DFT results

* the reaction CHCHO* → HCO* + CH* on Mo(110): RPBE//rev-vdW-DF2 (remark: not checked against measurements) reaction energy (each species adsorbed separately) -0.53 eV
* bare Ru(0001), reaction Ru(EtCp)2 → C14H17Ru* + H* (by C-H scission; Ru(EtCp)2 = bis(ethylcyclopentadienyl)ruthenium) at a full inhibitor layer of diethyl sulfide (bound by Et2S → C2H5S* + C2H5*; 2.5 per nm²), less one molecule per cell,, 1.57 nm² cell: rev-vdW-DF2//r2SCAN+rVV10 (remark: not checked against measurements; the inhibitors move aside, over an unknown barrier) reaction energy (from the separated reactants to the adsorbed products) -0.51 eV